Computed values

cubic diamond (carbon), P at a substitutional site by DD-RSH-CAM -> P–C nearest-neighbour bond length for charge +1 1.69 Å, off-center distance of the P dopant, charge state +1 0.00 Å, P–C nearest-neighbour bond length for charge 0 1.69 Å, off-center distance of the P dopant, charge state 0 0.01 Å